DFT results

When CuAu-ordered AlGaN2 [P-4m2] is calculated with WC, the volume is 11.2 Å³ per atom.
We ran DFT-PBE on CuPt-ordered Ga$_{2}$PAs and found that its volume is 22.2 Å³ per atom.